LaMg2Zn2 intermetallic (I4/mmm, tetragonal) was studied in PET-MAD-S 1.6 (machine-learned potential), where its volume equals 22.3 Å³ per atom.

Within r²SCAN, ZnCaCN (P4/nmm, tetragonal) is found to have a volume of 12.3 Å³ per atom.

Au3Ga intermetallic (Pm-3m, cubic) was studied in HSE03, where its volume equals 17.3 Å³ per atom.

Within SevenNet-l3i5 (machine-learned potential), TaNb2W3 intermetallic (P2/m, monoclinic) is found to have a volume of 17.1 Å³ per atom.

Within HSE06, MgCN2 (R-3m) (+0.75% biaxial strain in the (0001) plane) is found to have a volume of 11.0 Å³ per atom.

Within rVV10, W2SSe3 (P-3m1) is found to have a volume of 20.8 Å³ per atom.

Ag2HgSnS4 (I-42m) (-0.5% uniaxial strain along [001]) was studied in GGA-PBEsol, where its volume equals 23.9 Å³ per atom.

Within GGA-PBEsol, gamma-MoC (P-6m2, hexagonal) (-1% biaxial strain in the (0001) plane) is found to have a volume of 10.0 Å³ per atom.

Within HSE06, HgZn4Te5 (R3m) (at 0.5 GPa) is found to have a volume of 29.9 Å³ per atom.

Within PET-OMat-S+D3(BJ) (machine-learned potential), ordered In0.5Ga0.5Se (P3m1, trigonal) is found to have a volume of 26.8 Å³ per atom.

Within MACE-MPA-0 (machine-learned potential), LuCo2Ge2 (I4/mmm) is found to have a volume of 15.5 Å³ per atom.

Within WC, barium calcium oxide (Ba2CaO3) (Immm, orthorhombic) is found to have a volume of 18.4 Å³ per atom.

hafnium zirconium titanium selenide (HfZrTiSe6) (P312, trigonal) was studied in rVV10, where its volume equals 24.8 Å³ per atom.

Ni5AgSn2 (Amm2) was studied in GGA-PBEsol, where its volume equals 13.3 Å³ per atom.

Within LAK, ZrInAl2 (P4/mmm) is found to have a volume of 19.4 Å³ per atom.

Within MS-PBEl, lead silicide (Pb3Si5) (R3m, rhombohedral) is found to have a volume of 27.3 Å³ per atom.